First-principles data

When cyclo[CH$_{2}$CH$_{2}$CH$_{2}$CH$_{2}$CH]* → cyclo[CH$_{2}$CH$_{2}$CH$_{2}$CHCH]* + H* on Ru(0001) is calculated with optB88-vdW//rev-vdW-DF2 (remark: the same calculation in rev-vdW-DF2 missed its lab check), the activation energy from the adsorbed reactant is 0.13 eV.

When the etch step (*O)2SiF2 + CF2(g) → (*O)SiF2-CF2-*O (CF2 inserting into the Si-O back bond) on a-SiO$_{2}$ with a surface fluorine concentration of 4.1 at./nm² (reactant geometry around one Si of the site: r(Si-F) = 1.56, 1.58 Å, r(Si-O) = 1.60, 1.61 Å, the 1.61 Å bond dissociates, in-plane cell area 1.45 nm²) is calculated with r2SCAN+rVV10 (remark: not checked against measurements; one patch of a glass that a learned potential made; one site of one small amorphous model; the surface is metastable, as it has a lower form), the energy of adsorption before reaction (negative = favourable) is -0.32 eV, the ΔE (separated reactants → product) is -0.75 eV and the reaction energy ΔE at the best site identified (product minus isolated reactants) is -0.91 eV.

When klockmannite copper(II) selenide (after r2SCAN structural relaxation) is calculated with DFT-PBEsol, the areal ballistic conductance for transport normal to the (0001) plane is 0.145 ×10¹⁵ S/m², the areal ballistic conductance for transport normal to the (10-10) plane is 0.371 ×10¹⁵ S/m², the areal ballistic conductance for transport normal to the (11-20) plane is 0.377 ×10¹⁵ S/m² and the areal ballistic conductance for transport normal to the (10-11) plane is 0.364 ×10¹⁵ S/m².

We ran scalar-relativistic PBE0 on the P + Ar system (two neutral atoms in free space) (zero of energy at infinitely separated atoms, lowest electronic state obtained) (remark: not checked against measurements) and found that its energy relative to the separated atoms at R = 2.8 Å is 0.327 eV, its energy relative to the separated atoms at R = 3 Å is 0.169 eV, its energy relative to the separated atoms at R = 3.25 Å is 0.070 eV and its energy relative to the separated atoms at R = 3.5 Å is 0.025 eV.